w-aluminum nitride, C–H complex (C(N)–H(i)), charge -1, spin 1/2, about Cs symmetry, nucleus: H with 1 C at 1.76 Å and 1 Al at 1.80 Å, part of the defect and with the most spin by HSE06 hybrid DFT (remark: this charge is never the stable one) => ¹H HFC Axx (principal value of smallest magnitude) 692 MHz, ¹H hyperfine parameter A2 (principal values ordered by magnitude) 692 MHz, largest-magnitude principal value of the ¹H hyperfine tensor 711 MHz
CuAl in C2/m, cell with β = 125° by r2SCAN meta-GGA (remark: not checked against measurements) => E_f(Schottky) per formula unit, defects at infinite separation 1.41 eV, formation energy of a well-separated antisite pair 0.89 eV, formation energy of an Cu Frenkel pair (isolated vacancy and interstitial) 0.93 eV, formation energy of an Al Frenkel pair (isolated vacancy and interstitial) 2.55 eV
the aqueous cleavage of the Ga-O bond of [Ga(H2O)5-OH2]³⁺ by water, 3 further explicit waters, in pure water, water exchange by ωB97M-V/SMD//B3LYP-D4 (remark: this method missed its lab check; continuum solvation is poor at so high a charge) => electronic energy of the pre-reaction complex with respect to the separated reactants -97.0 kJ/mol, classical barrier height for Ga–O bond rupture relative to separated reactants -41.0 kJ/mol, relative electronic energy of the product complex (separated reactants set to zero) -97.9 kJ/mol
the reaction Ni(dmap)2(g) + SiH4(g) → NiSi(s) + 2 CH3N(CH3)CH2C(CH3)O(g) + 3 H2(g), dmap: 1-dimethylamino-2-propoxide by ωB97M(2) with measured sublimation enthalpies and rev-vdW-DF2's formation energy of the solid (remark: the same calculation in ωB97M-V missed its lab check) => ΔrH(298 K) 0.44 eV
the gas-phase dissociation ZrOF2 → ZrOF + F by r2SCAN-D4//ωB97X-D3(BJ) (remark: not checked against measurements) => dissociation energy at 0 K 6.45 eV
a-In–Ga–Zn–O with cation ratio In:Ga:Zn = 4:1:1, O atom (of a hydroxyl; neighbours Zn at 2.04 Å (which has 4 O), In at 2.15 Å (6 O), In at 2.18 Å (6 O); H at 1.023 Å; 1.02 Å from the defect) at interstitial H (charge -1; as a hydroxyl; nearest metals In at 2.4 Å, Zn at 2.6 Å, In at 2.8 Å, In at 2.8 Å and In at 3.1 Å) by HSE06 on r2SCAN geometries (remark: such values missed their lab check; a learned potential made the glass; metals trap two of the electrons, and in HSE06 such forms are almost never as stable as charge +1; includes a lasting rearrangement of the glass) => ¹⁷O quadrupole coupling constant (C_Q) -3.70 MHz, quadrupole asymmetry parameter η 0.49
4H-silicon carbide, Ag incorporated on the Si sublattice, 4H, Si(h) site, neutral charge state, 3 unpaired electrons, defect concentration 1×10²⁰ cm⁻³, T = 300 K, RTA by r2SCAN + T-matrix and Boltzmann transport (remark: this method missed its lab check; leaves out scattering by the defect's spin or reorientation) => frequency below which phonons contribute 50% of κL 2.6 THz, phonon mean free path at 50% cumulative thermal conductivity 490 nm
the gas-phase reaction Al(dmap)(CH3)2 → Al(CH3N(CH2)CH2CH(CH3)O)(CH3) + CH4, dmap: 1-dimethylamino-2-propoxide by transition-state theory on PBE0-D3(BJ) with Lindemann falloff (remark: the same calculation in ωB97M-V missed its lab check on main-group rates) => lg(k/s⁻¹) at 300 °C in 100 Pa of N2 -8.0
near-interface W_In after H addition in a stack of amorphous Al2O3 on (001)-oriented bixbyite In2O3, at a depth of 6.6 Å from interface 1 in bixbyite In2O3 by HSE06 hybrid DFT (remark: one site in one model) => net spin moment of the cell at charge +1 1 μ_B, Hirshfeld spin on the main spin-bearing atom, W, q = +1 0.79 μ_B
a-In–Ga–Zn–O with cation ratio In:Ga:Zn = 5:1:3, metal with a share of the trapped electrons at an O vacancy (charge 0) by r2SCAN meta-GGA (remark: such values missed their lab check; a learned potential made the glass; some sites may ionize in a larger cell) => zinc-67 quadrupolar coupling magnitude C_Q averaged across 5 sites where the atom is zinc 23.4 MHz, 5-site minimum of the magnitude of C_Q = eQV_zz/h for Zn-67 where the atom in question is Zn 10.4 MHz, largest absolute ⁶⁷Zn NQCC (C_Q) of 5 sites with Zn in that position 30.5 MHz, standard deviation (1σ) of the magnitude of the ⁶⁷Zn quadrupolar coupling constant C_Q over 5 Zn sites 8.4 MHz
amorphous In-Ga mixed oxide with a molar In-to-Ga ratio of 1:2, O atom (bonded to 2 In and 1 Ga; 2.19 Å from the defect) at an O vacancy holding one H (charge -1; as H on metal; the missing O was bonded to 4 In; nearest metals In at 2.0 Å, In at 2.1 Å, In at 2.2 Å, In at 2.8 Å and Ga at 3.3 Å) by r2SCAN meta-GGA (remark: such values missed their lab check; a learned potential made the glass; metals trap two of the electrons, and in HSE06 such forms are almost never as stable as charge +1) => ¹⁷O quadrupole coupling constant (C_Q) 5.33 MHz, quadrupole asymmetry parameter η 0.54
aqueous-phase process SiH(NH2)2(NHSiH3) + H3PO4 → SiH3(NH2) + P(O)(OH)2(OSiH(NH2)2), 1 M undissociated species in pure water, implicit solvent only by r2SCAN-D4/SMD//B3LYP-D4 (remark: checked against only a few measurements) => Gibbs free energy of reaction at 25 °C -63.6 kJ/mol
Si27C18O45H54 model of organosilicate glass (SiCOH) with a methyl-to-silicon ratio of 2:3, reaction Si-CH3 + H2 → Si-H + CH4 of one molecule with one Si-CH3 bond, single representative site, Si-C length 1.84 Å, attacked Si coordination 3 O + 1 C, leaving C coordination 3 H + 1 Si, angles at C of 110, 110 and 111 deg to the bond, intact molecule beside it by r2SCAN+rVV10 (remark: the glass is a bond-switching model) => net charge on the attacked Si by Bader partitioning 3.15 e, QTAIM charge of the leaving C atom -0.76 e, net Bader charge on the reacting molecule's attacking H 0.01 e, Bader charge on the transferred H atom -0.01 e
the reaction Pt(Cp)* + H* → Pt* + CpH* on Si-terminated PtSi(011) (axes b < a < c) by r2SCAN+rVV10//rev-vdW-DF2 (remark: the same calculation in rev-vdW-DF2 missed its lab check; only an estimate, as no saddle converged) => energy barrier measured from the isolated adsorbed reactants 1.81 eV
InGaZnO4 in the amorphous phase, O atom (bonded to 2 In and 1 Zn; 3.24 Å from the defect) at interstitial H (charge -1; as H on metal; nearest metals Ga at 1.6 Å, Zn at 2.9 Å, Ga at 3.2 Å, In at 3.2 Å and Ga at 3.3 Å) by r2SCAN meta-GGA (remark: not checked against measurements; a learned potential made the glass; usually not the lowest form at this charge; without the cell's charged background, about 0.2 eV higher per unit of positive charge; with the core hole its sign may differ) => initial-state O 1s core-level binding energy shift relative to the O average in the defect-free film -0.06 eV, initial-state contribution to the O 1s binding energy shift, referenced to the same atom with no defect present 0.07 eV
Pca2_1 HfO2 (011) slab in vacuum (4 cation layers), without surface passivation, polar axis along [001] by r2SCAN+rVV10 (remark: not checked against measurements; it may have no barrier to the lower form; only metastable) => cation sublattice layer spacing L1–L2 (L1 at the positive face of the polarization P) 1.639 Å, cation sublattice layer spacing L2–L3 (L1 at the positive face of the polarization P) 1.939 Å, cation sublattice layer spacing L3–L4 (L1 at the positive face of the polarization P) 1.507 Å
TiSi in Pnma, Si vacancy by RPBE (remark: the same calculation in r2SCAN missed its lab check on diffusion in compounds) => a-axis diffusion barrier 2.63 eV, Ea for diffusion ∥ a, including the formation energy, stoichiometric material at 300 °C 4.72 eV, migration barrier along b 0.67 eV, activation energy Q for diffusion ∥ b, defect formation energy plus migration barrier, stoichiometric compound at 300 °C 2.76 eV, migration energy Em (∥ c) 2.63 eV, activation enthalpy for diffusion parallel to c, ΔHf + ΔHm, at stoichiometry and 300 °C 4.72 eV
dissociation of CH2OH* into CHOH* and H* on N-terminated ε-TaN(10-11) by harmonic transition-state theory on rev-vdW-DF2 (remark: this method missed its lab check on barriers) => decadic logarithm of the forward rate coefficient in s⁻¹ at 200 °C 5.3, decadic logarithm of the forward rate coefficient in s⁻¹ at 300 °C 6.6, decadic logarithm of the forward rate coefficient in s⁻¹ at 400 °C 7.6, lg(k_rev/s⁻¹) at 300 °C, site-normalised, unit coverages 1.0
F at the Σ5 (001) twist grain boundary in fcc Ir, substituted for the most compressed Ir atom, one solute atom per 0.74 nm² of grain boundary by r2SCAN meta-GGA (remark: this method missed its lab check) => E_seg vs. substitutional solute in bulk Ir (E_seg < 0: segregation favored) -0.52 eV
MgO(100), starting from the clean surface, with 5.7 O per nm² each exchanged for 2 Cl, periodic surface cell, 1.41 nm² in area by r2SCAN+rVV10 (remark: a rebuilt layer, which a real surface needn't reach; from a provisional projection) => mean ICOHP for Cl-Mg pairs where the added Cl binds to 3 Mg -1.10 eV, ICOBI_avg (Cl–Mg) for added Cl with 3 Cl–Mg bonds 0.14
aqueous conversion of [TaOCl(OH)3(H2O)]⁻ (distorted octahedral, singlet) to [TaCl(OH)5]⁻ (octahedral, singlet), H₂O(l) used to balance the equation by r2SCAN-D4/SMD//B3LYP-D4 with no outer waters (remark: not checked against measurements) => standard ΔG at 25 °C -2.0 kJ/mol
6R-calcium disilicide by RPBE (remark: not checked against measurements) => areal ballistic conductance for transport normal to the (0001) plane 0.102 ×10¹⁵ S/m², areal ballistic conductance for transport normal to the (10-10) plane 0.179 ×10¹⁵ S/m², areal ballistic conductance for transport normal to the (11-20) plane 0.178 ×10¹⁵ S/m², areal ballistic conductance for transport normal to the (10-11) plane 0.180 ×10¹⁵ S/m², direction-averaged specific Sharvin conductance 0.165 ×10¹⁵ S/m²
an antiparallel bilayer of PtSe2 on HfSe2 in AbC CbA stacking, sites lettered from the bottom, anions in capitals, strained to a common lattice by rev-vdW-DF2 (remark: not checked against measurements; sensitive to the choice of valence shells) => total energy minus that of the AbC AcB-stacked structure 87.60 meV per unit cell, spacing of the atomic planes bounding the van der Waals gap 3.647 Å
gaseous Al(OEt)3 by PBE0-D3(BJ) => r(Al-O) between the central atom and the ligand 1.681 Å, intrinsic atomic orbital charge on the central Al 1.46 e, q(Al) of the central atom from Bader analysis 2.52 e